Relaxed structures from a DFT study of the reaction Sc* + Ga(CH3)3(g) → [1 Ga in Sc's place]* + Sc(CH3)3(g) at a top Sc atom (originally bonded to 5 O) on bare bixbyite Sc2O3(111)

They can include metastable forms and reference structures, such as a clean host or a free molecule. Learned potentials proposed many of the starting structures, and made any amorphous part.

A slab (GaO72Sc47), relaxed in r2SCAN+rVV10 with the first 34 atoms held:
120
Lattice="13.8763 0 0 6.9381 12.0172 0 0 0 27.5" pbc="T T F"
O 6.898 2.085 6
O 8.621 4.931 6
O 5.295 5.001 6
O 10.243 1.831 6.31
O 3.403 2.231 6.31
O 7.169 7.955 6.31
O 14.059 1.939 6.417
O 8.526 10.889 6.417
O 19.044 11.206 6.417
O 15.714 4.765 6.463
O 10.146 8.044 6.463
O 15.769 11.226 6.463
Sc 6.938 4.006 6.726
Sc 1.949 0.896 6.787
Sc 12.126 1.24 6.786
Sc 6.74 9.881 6.786
Sc 5.207 1.409 6.898
Sc 10.053 3.804 6.898
Sc 5.555 6.804 6.898
Sc 8.414 1.132 7.011
Sc 13.979 3.92 7.026
Sc 3.711 4.165 7.011
Sc 8.689 6.721 7.011
Sc 10.282 9.968 7.026
Sc 17.368 10.146 7.026
O 13.538 6.071 7.293
Sc 15.597 6.64 7.262
Sc 11.828 7.207 7.261
O 15.726 8.689 7.293
O 12.365 9.275 7.293
Sc 14.204 10.188 7.261
O 12.027 3.328 7.557
O 18.856 8.752 7.557
O 10.745 11.954 7.557
O 6.595 0.076 7.734
O 10.504 5.677 7.741
O 3.708 6.259 7.738
O 5.37 3.081 7.999
O 8.521 3.117 7.998
O 6.922 5.829 8.001
O 12.228 0.867 8.784
O 1.581 1.004 8.789
O 7.014 10.147 8.794
O 14.217 3.93 9.038
O 10.167 9.758 9.04
O 17.243 10.342 9.037
O 8.81 0.727 9.173
O 3.153 4.018 9.203
O 8.844 7.279 9.212
O 15.417 6.774 9.279
O 12.036 7.298 9.28
O 14.181 9.962 9.28
Sc 12.388 2.898 9.556
Sc 13.558 5.872 9.607
Sc 15.892 8.803 9.603
Sc 19.047 9.282 9.564
Sc 12.185 9.36 9.606
Sc 10.193 11.858 9.559
Sc 6.936 0 9.778
Sc 13.871 0.002 9.786
Sc 3.47 6.005 9.782
Sc 10.41 6.007 9.787
Sc 10.606 0.161 9.999
Sc 1.766 2.739 10.008
Sc 8.629 2.654 9.958
Sc 4.926 3.213 9.962
Sc 7.265 6.141 9.967
Sc 8.425 9.12 10.014
O 6.634 2.051 10.289
O 8.784 4.716 10.292
O 5.401 5.24 10.291
O 11.979 4.743 10.367
O 17.667 7.993 10.362
O 11.992 11.294 10.361
O 3.573 1.67 10.529
O 10.647 2.268 10.511
O 6.597 8.088 10.531
O 13.8 1.872 10.778
O 19.225 11.024 10.79
O 8.6 11.15 10.782
O 13.908 6.178 11.576
O 12.301 8.906 11.572
O 15.469 8.948 11.574
O 17.112 5.763 11.83
O 10.314 6.334 11.84
O 14.187 11.926 11.826
O 9.939 0.126 11.914
O 1.957 3.258 12.015
O 8.773 8.691 12.034
Sc 6.61 1.824 12.305
O 8.446 2.74 12.275
O 5.088 3.325 12.277
Sc 8.994 4.794 12.308
Sc 5.225 5.369 12.307
O 7.279 5.941 12.272
Sc 3.451 1.869 12.542
Sc 10.52 1.995 12.516
Sc 17.138 7.868 12.531
Sc 6.82 8.103 12.538
Sc 12.131 5.281 12.553
Sc 15.64 10.643 12.641
Sc 12.413 10.882 12.56
Sc 15.269 5.209 12.679
Sc 10.771 8.206 12.675
Ga 18.98 11.07 12.696
Sc 14.069 2.094 12.772
Sc 13.897 8.02 12.842
Sc 8.692 10.782 12.777
O 5.043 0.788 13.109
O 12.288 0.925 13.073
O 10.686 3.933 13.081
O 5.104 7.244 13.116
O 17.565 9.888 13.102
O 6.717 10.113 13.101
O 1.773 0.807 13.154
O 13.644 4.024 13.251
O 10.572 10.182 13.255
O 15.55 7.033 13.558
O 12.209 7.082 13.564
O 13.949 9.939 13.564
